First-principles data

Compound & Symmetry & Theory & Remark & Energy relative to the composition-weighted average of WO$_{3}$ and MoO$_{3}$ in their P4/ncc forms [meV per atom] \\
\hline
ordered Mo$_{0.25}$W$_{0.75}$O$_{3}$ & P4, #75 & HSE06 hybrid DFT & doubtful: the cell and its end members may not have kept one structure & 3.915 \\